Sn2HgZn3Te6 in P3m1 | PBEsol0 | calculated smallest direct gap: 1.518 eV
Sr4NiAu in P4/mmm | MACE-MPA-0 (machine-learned potential) | energy of formation: -0.20 eV/atom